monoclinic ordered ZrW0.5Mo0.5S4 (Pm), biaxially strained by +2% in the (001) plane; DFT-LDA; D(E) averaged from about 0.4 eV below to about 0.4 eV above EF 0.585 states/eV per atom
IrPt2Ni5Si8 (Pm), -1.2% biaxial strain in the (001) plane; GGA-PBEsol; D(E) averaged from about 0.4 eV below to about 0.4 eV above EF 0.260 states/eV per atom; E_strain 4.410 meV/atom; average in-plane stress (tensile positive) -4.656 GPa
monoclinic ordered PdTe0.5Se1.5 (P21), uniaxial [001] strain of -0.5%; GGA-PBEsol; D(E) averaged from about 0.4 eV below to about 0.4 eV above EF 0.562 states/eV per atom; E_strain 0.105 meV/atom; uniaxial stress (tension positive) -0.325 GPa
orthorhombic Sr2RuO4 (Fmmm); r²SCAN; D(E) averaged from about 0.4 eV below to about 0.4 eV above EF 0.464 states/eV per atom
orthorhombic Mo3ReS8 (Imm2), biaxially strained by +0.5% in the (010) plane; PBE+D3(BJ); D(E) averaged from about 0.4 eV below to about 0.4 eV above EF 0.246 states/eV per atom; E_strain 0.493 meV/atom; average in-plane stress (tensile positive) 1.107 GPa
trigonal Pb3C2Ge (P3m1), under 3 GPa; WC; D(E) averaged from about 0.4 eV below to about 0.4 eV above EF 0.243 states/eV per atom
HfNb5N6 (C2/m), -3.6% uniaxial strain along [100], other dimensions held; r²SCAN; D(E) averaged from about 0.4 eV below to about 0.4 eV above EF 0.329 states/eV per atom
monoclinic ordered Zr0.25Ti0.75Si (P21/m); GGA-PBEsol (remark: doubtful: the average over energy may be far from the value at the Fermi level itself, and can even change the other way); D(E) averaged from about 0.4 eV below to about 0.4 eV above EF 0.386 states/eV per atom